Calculated properties

When the Cd-Mo-Ir compound CdMo₁₁Ir₄ (space group Immm, no. 71) (close dopant pair) is calculated with r2SCAN, the minimum Cd–Cd separation is 2.508 angstrom.

We ran r2SCAN on La₆Au₃Cd₂Cu₁₀Sn₉ (space group P2, no. 3) (dopants far apart) and found that its minimum Cd–Cd separation is 6.347 angstrom.